When the gas-phase ion-pair formation e⁻ + CH4 → CH3⁺ + H⁻ + e⁻ is calculated with CCSD(T)//ωB97X-D3(BJ) (remark: not checked against measurements), the thermochemical reaction threshold ΔE(0 K) is 13.52 eV.
We ran r2SCAN+rVV10 on polar orthorhombic (Pca21) Hf0.5Zr0.5O2 with Ce on 6.25% of the cation sites ((111) film, ε_xx = ε_yy = 0%, single SQS cell (Hf15Zr15Ce2O64)) and found that its effective coordination of Ce atoms is 6.7, its mean bond length of cerium atoms is 2.264 Å, its effective coordination of Hf atoms is 6.8, its mean bond length of hafnium atoms is 2.136 Å, its effective coordination of Zr atoms is 6.7 and its mean bond length of zirconium atoms is 2.148 Å.
We ran r2SCAN+rVV10 on ZnEt2 adsorbed on a free monolayer of MoS2 (undissociated, 0.72 molecules/nm²) (remark: not checked against measurements) and found that its adsorbate binding energy E_b (more negative = stronger binding) is -0.51 eV.
We ran DD-PBE0 on HSE06 geometries on a single vacancy neighboring selenium on a lattice site in diamond cubic Si (charge -1, spin 1/2, about Cs symmetry, nucleus: Si with 3 Si at 2.36 to 2.43 Å, with the most spin, mean of 2 alike) (remark: sensitive to the k-mesh; the isotropic part lacks core polarization) and found that its ²⁹Si a_iso is -447 MHz and its anisotropic HF interaction constant b for ²⁹Si (defined by A∥ = a + 2b) is -18.7 MHz.